monoclinic Ga2Te5 (Cc, no. 9); r2SCAN+rVV10 and r2SCAN (remark: signs depend on the cell's orientation); d31 0.2 pC/N; d32 0.6 pC/N; d33 -5.2 pC/N; d35 0.0 pC/N
hexagonal BaCl2 (P-62m, no. 189); r2SCAN+rVV10 and r2SCAN (remark: signs depend on the cell's orientation); d11 -12.8 pC/N
rhombohedral Mg4TeSe3 (R3m, no. 160); r2SCAN+rVV10 and r2SCAN (remark: signs depend on the cell's orientation); d15 -5.5 pC/N; d22 3.5 pC/N; d31 -2.5 pC/N; d33 5.4 pC/N
SbP5 (Cm); r2SCAN+rVV10 and r2SCAN (remark: signs depend on the cell's orientation); d11 -14.3 pC/N; d12 1.8 pC/N; d13 4.2 pC/N; d15 2.6 pC/N; d24 -0.6 pC/N; d26 -1.2 pC/N
Ta2NiRuSn2 (I-42d); r2SCAN (remark: signs depend on the cell's orientation); d14 11.2 pC/N; d36 11.1 pC/N
orthorhombic Sm3GaO6 (Cmc2_1, no. 36); r2SCAN (remark: signs depend on the cell's orientation); d15 6.4 pC/N; d24 2.5 pC/N; d31 -0.2 pC/N; d32 -1.2 pC/N; d33 0.9 pC/N
half-Heusler TbNiSb (F-43m); r2SCAN (remark: signs depend on the cell's orientation); d14 7.2 pC/N
triclinic BaCu2SnSeS3 (P1, no. 1); r2SCAN+rVV10 and r2SCAN (remark: signs depend on the cell's orientation); d11 2.2 pC/N; d12 1.3 pC/N; d13 -2.3 pC/N; d14 0.7 pC/N; d15 -4.5 pC/N; d16 9.1 pC/N
monoclinic AgInSeS (Cc, no. 9); r2SCAN+rVV10 and r2SCAN (remark: signs depend on the cell's orientation); d31 -4.5 pC/N; d32 5.4 pC/N; d33 1.4 pC/N; d35 3.1 pC/N
trigonal Mg7Mn5O12 (P3m1, no. 156); r2SCAN+U and HSE06 (remark: signs depend on the cell's orientation); d15 0.0 pC/N; d22 0.0 pC/N; d31 0.0 pC/N; d33 0.0 pC/N
monoclinic Lu15ScO24 (C2, no. 5); r2SCAN (remark: signs depend on the cell's orientation); d34 -0.4 pC/N; d36 0.0 pC/N
monoclinic Sr8V6O19 (C2, no. 5); r2SCAN+U and HSE06 (remark: signs depend on the cell's orientation); d34 1.4 pC/N; d36 0.4 pC/N